DFT results

hybrid DFT (HSE06) gives Zr3CuZn2 (P4/mmm) an elastic constant C33 of 134.8 GPa, an elastic constant C44 of 61.84 GPa, a Poisson's ratio (Hill average) of 0.360, a longitudinal speed of sound in a polycrystal of 4.718 km/s, a transverse speed of sound in a polycrystal of 2.207 km/s and an elastic Debye temperature of 281.4 K.
hybrid DFT (HSE06) predicts that Ta2W2Ru (P-1) has a density of states within about 0.4 eV of the Fermi level of 0.564 states/eV per atom.
vdW-DF-cx gives In2AlN3 (No. 44) a calculated band gap of 0.66 eV.
MACE-MPA-0 (machine-learned potential) gives InAuLaGe2 (No. 119) (remark: without LO-TO splitting) a top optical phonon of 204 cm-1.